Calculated properties

Q: What does rev-vdW-DF2 give for Ti(N(CH3)2)2N adsorbed on N/Ti-terminated TiN(100)?
A: The smallest bond length between Ti of the adsorbate and N of the surface is 1.97 Å, the shortest bond from adsorbate Ti to surface Ti is 2.74 Å, the smallest bond length between N of the adsorbate and Ti of the surface is 1.89 Å, the longest Ti–N bond in the adsorbed species is 2.09 Å and the longest C–N bond in the adsorbed species is 1.47 Å.